Calculated properties

CuSi2 (P4/mmm); HSE06; formation energy: 0.31 eV per atom
Mg₂PtRhCu₄ (I4/mmm); SevenNet-l3i5 (machine-learned potential); formation energy: -0.28 eV per atom